Simulation summary

Zn2CuMg3 [No. 63]; r2SCAN meta-GGA; ρλ along the worst axis 15.5 ×10⁻¹⁶ Ω m²
CuNpF6 [P-1]; r2SCAN+U; Cu 3d electron count per atom (filled states) 9.1; occupied Cu 3d band center relative to the valence band maximum -2.18 eV; Np 6d electron count per atom (filled states) 1.1; occupied Np 6d band center relative to the valence band maximum -4.93 eV; Np 5f electron count per atom (filled states) 3.6; occupied Np 5f band center relative to the valence band maximum -1.22 eV